Calculations on the point defect Ga_In (6-fold site) in CaMnIn4Se8 (R3m, rhombohedral) (substituted fraction x = 1/8) with rMS-RPBEl (remark: doubtful: it includes the strain energy of another functional's geometry) yield a substitutional energy of 0.36 eV. With PBEsol, we obtain for the point defect Ru_Cr (12-fold site) in A15 chromium (substituted fraction x = 1/32) a substitutional energy of 0.00 eV. Calculations on the point defect Ga_Tl (site 1 of 2) in TlInBr3 (R3, rhombohedral) (substituted fraction x = 1/6) with OFR2 yield a substitutional energy of 0.96 eV. With r2SCAN, we obtain for the point defect Sb_Sn in In7Sn2 (P-31m, trigonal) (substituted fraction x = 1/6) a substitutional energy of 0.12 eV. Calculations on the point defect Zn_In (6-fold site) in In3S4 (I41/amd, tetragonal) (substituted fraction x = 1/12) with r²SCAN+D3(BJ)-ATM yield a substitutional energy of -0.63 eV. With MACE-MPA-0 (machine-learned potential), we obtain for the point defect Al_O (site 3 of 9) in Ba2Ru7O18 (P-1, triclinic) (substituted fraction x = 1/18) a substitutional energy of 0.15 eV. With LDA, we obtain for the point defect Se_Te in Sc2SbTe (P4/mmm, tetragonal) (substituted fraction x = 1/8) (remark: doubtful: it includes the strain energy of another functional's geometry) a substitutional energy of -0.95 eV. With rev-vdW-DF2, we obtain for the point defect Na_Mg in Mg2Pb3S5 (C2/m, monoclinic) (substituted fraction x = 1/6) (remark: doubtful: it includes the strain energy of another functional's geometry) a substitutional energy of 1.14 eV. With r2SCAN, we obtain for the point defect Ga_In in MgZr2In (P4/mmm, tetragonal) (substituted fraction x = 1/8) a substitutional energy of -0.10 eV. Calculations on the point defect Cd_Pd in TaPd (P4/nmm, tetragonal) (substituted fraction x = 1/16) with r2SCAN yield a substitutional energy of 1.60 eV. Calculations on Sc substituting for Zr (site 1 of 2) in Hf4Zr3Ti (Pmn21) (1 in 12) with PBEsol yield a substitutional energy of -0.06 eV. With MACE-MPA-0 (machine-learned potential), we obtain for Se substituting for S (site 1 of 8) in BeCdZn2S4 (Cm) (1 in 16) a substitutional energy of 0.30 eV. With HSE06, we obtain for the point defect Si_P in LaCrP2O8 (P-3, trigonal) (substituted fraction x = 1/6) a substitutional energy of 1.91 eV. With r²SCAN+D3(BJ), we obtain for the point defect Cs_K in KCNSe (P21/c, monoclinic) (substituted fraction x = 1/8) (remark: doubtful: the cell isn't fully relaxed) a substitutional energy of -0.02 eV. With PBEsol, we obtain for Ba substituting for K in K2CN2 (C2/m) (1 in 14) a substitutional energy of 0.77 eV. With PBEsol, we obtain for the point defect Cd_Pd (site 1 of 3) in Pd2Au3Cu (C2/m, monoclinic) (substituted fraction x = 1/12) a substitutional energy of -0.68 eV. Calculations on the point defect Cd_Zn (site 1 of 3) in Mg2Zn5O7 (C2/m, monoclinic) (substituted fraction x = 1/15) with PET-OMat-S+D3(BJ) (machine-learned potential) yield a substitutional energy of 1.04 eV. Calculations on the point defect C_N (next to 3 Hf and 3 Zr) in Hf3Zr5N8 (R-3m, rhombohedral) (substituted fraction x = 1/16) with HSE06 yield a substitutional energy of 1.11 eV. With WC, we obtain for the point defect Se_Cl in Rb4AuI2Cl (P2/m, monoclinic) (substituted fraction x = 1/4) (remark: doubtful: it includes the strain energy of another functional's geometry) a substitutional energy of 3.38 eV. Calculations on the point defect Au_Pd (site 1 of 2) in MgPd2Cu (I4/mmm, tetragonal) (substituted fraction x = 1/16) with PET-MAD-S 1.6 (machine-learned potential) yield a substitutional energy of 0.20 eV. With PET-MAD-S 1.6 (machine-learned potential), we obtain for the point defect Li_Cu (site 1 of 2) in NiCu6Zn (P4/mmm, tetragonal) (substituted fraction x = 1/24) a substitutional energy of -0.08 eV. Calculations on Rb substituting for K in KTlCl2 (P4/mmm) (1 in 8) with PBEsol+D3(BJ) (remark: doubtful: it includes the strain energy of another functional's geometry) yield a substitutional energy of -0.02 eV. With GAM, we obtain for the point defect In_Ag (site 6 of 6) in Ag2Cu (P3m1, trigonal) (substituted fraction x = 1/24) (remark: doubtful: it includes the strain energy of another functional's geometry) a substitutional energy of -0.27 eV. With MS-PBEl, we obtain for Ge substituting for Mg in MgAl2O4 (Cmcm) (1 in 6) (remark: doubtful: it includes the strain energy of another functional's geometry) a substitutional energy of 5.15 eV. Calculations on the point defect Pb_Sn in SrLa2Sn2 (P4/mbm, tetragonal) (substituted fraction x = 1/12) with PBEsol yield a substitutional energy of 0.32 eV. With optPBE-vdW, we obtain for Hf substituting for Mo (site 3 of 3) in Ta6WMo5 (C2/m) (1 in 10) (remark: doubtful: it includes the strain energy of another functional's geometry) a substitutional energy of 0.89 eV. Calculations on Hf substituting for Zr (site 1 of 2) in Zr2Ti3NbN6 (P3m1) (1 in 8) with r²SCAN-L (remark: doubtful: it includes the strain energy of another functional's geometry) yield a substitutional energy of -0.11 eV. Calculations on Nb substituting for Pt in L12 PtNi3 (Pm-3m) (1 in 8) with r²SCAN+rVV10 yield a substitutional energy of 0.09 eV. With HSE06, we obtain for the point defect Si_As (site 1 of 2) in Al8P3As2Sb3 (Cm, monoclinic) (substituted fraction x = 1/4) a substitutional energy of 2.22 eV. Calculations on the point defect As_Sn (next to 2 Ge, 1 Si and 1 Sn) in Sn3Ge3Si2 (Pm, monoclinic) (substituted fraction x = 1/12) with r2SCAN yield a substitutional energy of 0.15 eV. Calculations on Cl substituting for Te in ZrTe (P-6m2) (1 in 18) with PBEsol yield a substitutional energy of 0.75 eV. With r²SCAN+rVV10, we obtain for Cu substituting for Pt in Pt2Ni3 (I4/mmm) (1 in 10) a substitutional energy of -0.05 eV.